Calculated properties

## Pd3Te4 (#166)
r2SCAN+rVV10 results
shear modulus G: 25 GPa
Young's modulus E: 67 GPa

## Sc2VMoC4 (#166)
DFT-r2SCAN results
shear modulus G: 177 GPa
Young's modulus E: 428 GPa

## Tm3O4F (#166)
DFT-PBEsol results
shear modulus G: 60 GPa
Young's modulus E: 161 GPa

## BaNb2O6 (#160)
DFT-r2SCAN results
shear modulus G: 36 GPa
Young's modulus E: 99 GPa